According to r2SCAN on r2SCAN+rVV10 geometries, an unsupported 6-cation-layer (001) slab cleaved from ferroelectric o-ZrO₂ (Pca21) (polar c axis, 1×2 cell, 2 OH⁻ on the P+ face and 2 H⁺ on the P− face, 2 Nd_Zr + 1 V_O per 53 Å² cell, Nd in the outermost cation layer of the P− face) (remark: the same calculation in r2SCAN+rVV10 missed its lab check; includes a rearrangement of a face with the dopants in the middle) has a dopant segregation energy referenced to the mid-film site, negative when segregation is favored of -0.493 eV per Nd.